Computed values

transition-state theory on rev-vdW-DF2//r2SCAN+rVV10 run on bare Ru(0001), HfCl4 adsorbed on a full inhibitor layer of HCOOH (bound by HCOOH → CHO2* + ½ H2; 7.6 per nm²), less one molecule per cell,, 1.57 nm² cell, gas at 10 Pa (remark: not checked against measurements; the inhibitors move aside, over an unknown barrier; with estimated vibrations) finished: log10 of the equilibrium fractional coverage by the intact molecule at 250 °C, ignoring reactions = 0.0
B3LYP-D4/C-PCM run on aqueous-phase scission of the silicon–oxygen bond in Si(OH)3-OSiH3 (a molecular model for SiO2) by the F⁻ ion, plus 4 explicit H2O, etchant conc. 1 M, proceeding associatively (remark: this method missed its lab check) finished: Gibbs free energy increase at 25 °C between the two points that define the ωB97M-V barrier = 68.7 kJ/mol
ωB97M-V/SMD//B3LYP-D4 with no outer waters and a literature proton hydration energy run on aqueous-phase reaction C4H4O4 = C4H3O4⁻ + H⁺, ligand, in any protonation state: maleate (remark: this method missed its lab check; the method's mean absolute error on like measurements is 3.0 log units) finished: acid dissociation constant (pKa) at 25 °C = 2.6, standard-state reaction Gibbs free energy (25 °C) = 15.0 kJ/mol
LAK with a full core hole on r2SCAN geometries run on amorphous InGaZnO4, O atom (neighbours Ga at 1.85 Å (which has 4 O), In at 2.05 Å (5 O), Zn at 2.09 Å (5 O); 2.68 Å from the defect) at an O vacancy (charge +2; the missing O was bonded to 1 In, 1 Ga and 1 Zn; nearest metals Ga at 2.3 Å, In at 2.5 Å, Zn at 2.7 Å, Ga at 2.7 Å and Ga at 3.2 Å), broadened by 1 eV, energy scale aligned to the experimental peak of ZnO (remark: not checked against measurements; a learned potential made the glass) finished: O K-edge XANES peak height (absolute cross section, peak 1 of 4) = 0.85 Mb, maximum cross-section σ_max of O K-edge absorption peak 2 of 4 = 0.85 Mb, O K-edge XAS peak height (absolute cross section, 3rd of 4 peaks) = 0.69 Mb, cross section at the 4th of 4 maxima in the O K-edge XANES = 0.47 Mb